First-principles data

When ZrTi₂VSi₂Ge₂ [Pmm2] (1:1 superlattice) is calculated with DFT-PBEsol, the DOS near EF (about ±0.4 eV) is 0.628 states/eV per atom.